Simulation summary

According to r2SCAN+D3(BJ), monoclinic C5H5FBrN [No. 11] (at 3 GPa) has an atomic volume of 10.1 A^3/atom.
At the DFT-PBEsol level, BaTaNO2 [P4/mmm] shows an atomic volume of 13.6 A^3/atom.
At the rev-vdW-DF2 level, monoclinic GeS3 [No. 11] shows an atomic volume of 21.9 A^3/atom.
At the DFT-PBEsol level, hexagonal CoPdNi6 intermetallic [No. 187] shows an atomic volume of 11.0 A^3/atom.